Calculated properties

## tetragonal InTe (I4/mcm), +3% shear strain between [100] and [001]
PET-OMAD-S (machine-learned potential) results
ΔE vs. the undeformed cell: 1.283 meV per atom
tangential stress: 0.434 GPa

## In8P5As3 (#6), +2.4% axial strain in the [100] direction
PBE results
ΔE vs. the undeformed cell: 4.335 meV per atom
uniaxial stress σ (positive in tension): 2.196 GPa

## NaLiTe2 (P63/mmc), -0.75% biaxial strain in the (0001) plane
PBE results
ΔE vs. the undeformed cell: 0.544 meV per atom
mean biaxial stress (tension positive): -0.389 GPa

## α-quartz GeO2, +1.2% equibiaxial strain in (0001)
PBE results
ΔE vs. the undeformed cell: 0.629 meV per atom
mean biaxial stress (tension positive): 0.783 GPa

## ZrSi2O6 (C222), +4.5% biaxial strain in the (001) plane, other dimensions held
CHGNet 0.3.0 (machine-learned potential) results
ΔE vs. the undeformed cell: 44.78 meV per atom
mean biaxial stress (tension positive): 8.761 GPa

## In3GaO6 (#146), [0001]–[11-20] shear strain: +3.38%
PBE results
ΔE vs. the undeformed cell: 2.589 meV per atom
tangential stress: 1.954 GPa

## SnSb2S2Te2, 2D slab, ε_biax = +1% in plane
PET-OMAD-S (machine-learned potential) results
ΔE vs. the undeformed cell: 0.727 meV per atom
mean normal membrane stress (tension positive): 0.555 N/m

## Mg3Zn2O5 (#12), +1.6% (001) biaxial strain, out-of-plane dimension fixed
PBE results
ΔE vs. the undeformed cell: 5.177 meV per atom
mean biaxial stress (tension positive): 5.433 GPa